Cs2KInCl6 in Fm-3m, Cd-for-In substitution, 1/4 substitution; DFT-PBEsol (remark: doubtful); total magnetization of the cell 0.257 Bohr magnetons; largest single-site spin moment (m_max) 0.031 Bohr magnetons
La3TlC in Pm-3m, neutral native La interstitial, 35-atom supercell; r2SCAN+SOC; density of states within about 0.4 eV of the Fermi energy 0.574 states/eV per atom
Ta2Au in Fmmm; HSEsol; theoretical VBM–CBM gap 0.00 eV
BaCuAs in P213, (001) surface, 13.2 Å film; r2SCAN+SOC (remark: doubtful: it includes the strain energy of another functional's geometry); surface energy 0.64 J/m2
HfPt6Cu in P4/mmm, Mn-for-Cu substitution, 1/4 substitution; HSE03 (remark: doubtful); total magnetization of the cell 4.82 Bohr magnetons
SrIr2CuGa4 (11-20) in R-3m, film thickness 6.3 Å; DFT (r2SCAN); density of states within about 0.2 eV of the Fermi energy 0.521 states/eV per atom
CoB2SnO6 in R-3, Bi-for-Sn substitution, 1/4 substitution; DFT (r2SCAN); lattice parameter a 4.747 Å; unit-cell edge length c 15.16 Å; mean distance between the dopant and its 6 nearest neighbours 2.325 Å; change in cell volume per atom 2.691 %
RbCdInIBr5 in P1; DFT-PBEsol; volume per atom 37.2 Å³ per atom